[PBE0-D3(BJ)/SMD//B3LYP-D4] Si(CH₂OH)(OH)₂-OSiH₃ + HF Si-O bond-cleavage step in water, on a cluster model of a low-κ film or silane monolayer, 3 added explicit waters, c(etchant) = 1 mol/L, along the associative path (remark: this method missed its lab check): Gibbs energy of activation at 25 °C taken as the largest increase from the reactants or any preceding minimum = 49.6 kJ mol⁻¹, log10 k (Eyring, per bond, k in s⁻¹, 25 °C, 1 M etchant) = 4.1
[ωB97M-V/SMD//B3LYP-D4] Ge-Ge bond breaking by HF in aqueous germanium etching (cluster model GeH₂(GeH₃)-GeH₃), no-adduct direct mechanism, +1 explicit H2O, 1 M etchant (remark: this method missed its lab check; ωB97M-V's barriers for Ge and SiGe are far above those from measured etch rates): Gibbs energy of activation at 25 °C taken as the largest increase from the reactants or any preceding minimum = 201.1 kJ mol⁻¹, log10 k (Eyring, per bond, k in s⁻¹, 25 °C, 1 M etchant) = -22.4, log10 of the dilute-limit bimolecular TST rate constant per bond in M⁻¹ s⁻¹ at 25 °C = -22.4
[LC-ωPBE-D3(BJ)/SMD//B3LYP-D4] the aqueous oxidation of the Si-Si bond of SiF3-Si(SiH3)(GeH3)2 (a cluster model of SiGe) by HO2⁻, 3 further explicit waters, etchant at 1 mol/L, an alternative to the lowest path found, multistep oxidation (remark: this method missed its lab check; rough, as a constrained structure stands in for a saddle): Gibbs energy of activation at 25 °C taken as the largest increase from the reactants or any preceding minimum = 66.0 kJ mol⁻¹
[r2SCAN-D4/SMD//B3LYP-D4] reaction of aqueous H₂PO₄⁻ with the arsenic-doped oxide model cluster Si(OH)₃-OAs(OH)₂ that breaks the Si–O bond, with 3 extra explicit water molecules and 1 M etchant, via an associative route other than the lowest route identified (remark: this method missed its lab check): Gibbs energy of activation at 25 °C taken as the largest increase from the reactants or any preceding minimum = 55.6 kJ mol⁻¹
[DLPNO-CCSD(T)/CBS//B3LYP-D4 plus ωB97M-V/SMD solvation] aqueous cleavage of the Si-O bond of Si(CH3)2-O in the ring Si(CH3)2O(SiH2O) (a cluster model of a low-k organosilicate) by acid hydrolysis with H3O⁺, 3 additional explicit water molecules, 1 M etchant, direct pathway without an adduct, not the lowest path found (remark: this method missed its lab check; probably too high, as the hydronium must stay beside the bond): Gibbs energy of activation at 25 °C taken as the largest increase from the reactants or any preceding minimum = 58.1 kJ mol⁻¹
[ωB97M-V/SMD//B3LYP-D4] aqueous cleavage of the Si-O bond of Si(OH)2-O in the ring Si(OH)2O(SiH2O)3 (a cluster model of SiO2) by two HF, associative reaction path, 1 M etchant as a preformed complex, 3 added explicit waters (remark: this method missed its lab check): Gibbs energy of activation at 25 °C taken as the largest increase from the reactants or any preceding minimum = 53.6 kJ mol⁻¹, log10(k_Eyring/s⁻¹) per bond at 25 °C with 1 mol/L pre-associated etchant = 3.4
[PBE0-D3(BJ)/SMD//B3LYP-D4] OH⁻-mediated Si–Ge bond scission in the SiGe model cluster Si(OH)₃-Ge(SiH₃)₃ in water, 3 added explicit waters, c(etchant) = 1 mol/L, along the associative path (remark: this method missed its lab check; ωB97M-V's barriers for Ge and SiGe are far above those from measured etch rates): Gibbs energy of activation at 25 °C taken as the largest increase from the reactants or any preceding minimum = 64.8 kJ mol⁻¹, log10 k (Eyring, per bond, k in s⁻¹, 25 °C, 1 M etchant) = 1.4
[r2SCAN-D4/SMD//B3LYP-D4] scission of the boron–oxygen bond of B(OH)F-OSi(OH)₃, a cluster model of borosilicate glass, by HF plus H₃PO₄ in water, microsolvated by 3 additional H2O, c(preassociated etchant) = 1 mol/L, competing associative path, not the lowest path found (remark: this method missed its lab check; rough, as a constrained structure stands in for a saddle): Gibbs energy of activation at 25 °C taken as the largest increase from the reactants or any preceding minimum = 50.0 kJ mol⁻¹
[ωB97M-V/SMD//B3LYP-D4] aqueous cleavage of the Si-H bond of Si-H on the dimer of a nine-atom cage cut from Si(100) and capped with H (a cluster model of silicon) by water (helped by NH3), with 3 extra explicit water molecules and 1 M etchant, via an associative route other than the lowest route identified (remark: this method missed its lab check): Gibbs energy of activation at 25 °C taken as the largest increase from the reactants or any preceding minimum = 111.4 kJ mol⁻¹
[ωB97M-V/SMD//B3LYP-D4] the aqueous oxidation of the Ge-H bond of GeH3-H by H2O2 with NH3, 3 further explicit waters, etchant at 1 mol/L, its parts already together, one-step oxidation (remark: this method missed its lab check; B3LYP-D4 and ωB97M-V disagree, so the saddle may be misplaced; probably too high, as this functional overestimates saddles with a long O-O bond; ωB97M-V's barriers for Ge and SiGe are far above those from measured etch rates): Gibbs energy of activation at 25 °C taken as the largest increase from the reactants or any preceding minimum = 164.0 kJ mol⁻¹, log10(k_Eyring/s⁻¹) per bond at 25 °C with 1 mol/L pre-associated etchant = -15.9
[PBE0-D3(BJ)/SMD//B3LYP-D4] the aqueous cleavage of the Si-N bond of SiF2-NH in the ring SiF2NH(SiH2NH) (a cluster model of silicon nitride) by acid hydrolysis with H3O⁺, 3 further explicit waters, etchant at 1 mol/L, direct path with no adduct (remark: this method missed its lab check; rough, as its top isn't a saddle; ωB97M-V's Si-N barriers are far below those from measured etch rates): Gibbs energy of activation at 25 °C taken as the largest increase from the reactants or any preceding minimum = 40.3 kJ mol⁻¹, log10 k (Eyring, per bond, k in s⁻¹, 25 °C, 1 M etchant) = 5.7
[ωB97M-V/C-PCM//B3LYP-D4] the aqueous oxidation of the Si-H bond of SiH3-H by H2O2 with HF, 3 further explicit waters, etchant at 1 mol/L, its parts already together, one-step oxidation (remark: this method missed its lab check): Gibbs energy of activation at 25 °C taken as the largest increase from the reactants or any preceding minimum = 143.6 kJ mol⁻¹, log10(k_Eyring/s⁻¹) per bond at 25 °C with 1 mol/L pre-associated etchant = -12.4